crystal  space group  method  calculated E_g [eV]
Ag₂HgSCl₂  Cmc2₁  HSE06 hybrid DFT  2.5
YZrMo₄  F4̄3m  r2SCAN meta-GGA  0.0